PBE+D3(BJ) predicts that AlB7As8 (space group P-6m2, No. 187) has a density of 3.832 g/cm³, a mean distance to the nearest neighbour of 2.014 Å, a lattice constant a of 3.488 Å, a lattice constant c of 28.87 Å and a mean distance from the As site to its 3 nearest neighbours of 2.014 Å. PBE gives Cu2AlGaO4 (space group P-3m1) a density of 5.530 g/cm³, a mean distance to the nearest neighbour of 1.898 Å, a lattice constant a of 2.948 Å, a lattice constant c of 11.48 Å and a mean distance from the Al site to its 6 nearest neighbours of 1.950 Å. PBEsol gives IrPtSi2 (space group Pmm2) a density of 13.15 g/cm³, a mean distance to the nearest neighbour of 2.413 Å, a lattice constant a of 3.308 Å, a lattice constant b of 3.369 Å, a lattice constant c of 5.024 Å and a mean distance from the Pt site to its 12 nearest neighbours of 2.794 Å. rev-vdW-DF2 gives WMo2Te6 (space group P3m1, No. 156) a density of 8.233 g/cm³, a mean distance to the nearest neighbour of 2.733 Å, a lattice constant a of 3.541 Å, a lattice constant c of 21.20 Å and a mean distance from the Te site to its 3 nearest neighbours of 2.734 Å. PBEsol gives TiSi2O6 (space group C222) a density of 2.344 g/cm³, a mean distance to the nearest neighbour of 1.643 Å, a lattice constant a of 5.155 Å, a lattice constant c of 5.826 Å and a mean distance from the Ti site to its 4 nearest neighbours of 1.801 Å. PBEsol gives VCo6Ge3Si3 (space group P6mm) a density of 7.655 g/cm³, a mean distance to the nearest neighbour of 2.354 Å, a lattice constant a of 4.859 Å, a lattice constant c of 7.499 Å and a mean distance from the V site to its 20 nearest neighbours of 2.950 Å. PBE gives Li2TiWO6 (space group R3) a density of 5.480 g/cm³, a mean distance to the nearest neighbour of 1.889 Å, a lattice constant a of 5.112 Å, a lattice constant c of 13.72 Å and a mean distance from the Ti site to its 6 nearest neighbours of 2.003 Å. PBE gives InGaPSb (space group P3m1, No. 156) a density of 4.974 g/cm³, a mean distance to the nearest neighbour of 2.518 Å, a lattice constant a of 4.289 Å, a lattice constant c of 7.066 Å and a mean distance from the P site to its 4 nearest neighbours of 2.561 Å. PBE predicts that CaPbTi2O6 (space group P4mm) has a density of 5.453 g/cm³, a mean distance to the nearest neighbour of 1.976 Å, a lattice constant a of 3.799 Å, a lattice constant c of 9.262 Å and a shortest distance from Pb to another atom of 2.517 Å. PBEsol predicts that lithium nitrate (LiNO3) (space group R-3c, No. 167) has a density of 2.424 g/cm³, a mean distance to the nearest neighbour of 1.435 Å, a lattice constant a of 4.688 Å, a lattice constant c of 14.89 Å and a mean distance from the Li site to its 6 nearest neighbours of 2.132 Å. In experiments on it, the density is 2.38 g/cm³ (298 K) and a = 4.68, c = 15.23 Å (G0_1 type). rVV10 gives CuGeO2 (space group P4/nmm, No. 129) a density of 5.032 g/cm³, a mean distance to the nearest neighbour of 1.987 Å, a lattice constant a of 3.778 Å, a lattice constant c of 7.776 Å and a mean distance from the Cu site to its 4 nearest neighbours of 1.933 Å. PBEsol gives YSn3 (space group Fm-3m, No. 225) a density of 6.935 g/cm³, a mean distance to the nearest neighbour of 3.259 Å, a lattice constant a of 7.526 Å and a mean distance from the Sn site to its 8 nearest neighbours of 3.259 Å.